Computed values

- gaseous IO2⁺, singlet, cation of: iodine dioxide: ωB97X-D3(BJ) I–O distance (center to ligand) 1.775 Å, O–I–O angle 107 °
- gaseous IO2, name: iodine dioxide: ωB97X-D3(BJ) I–O distance (center to ligand) 1.781 Å, O–I–O angle 109 °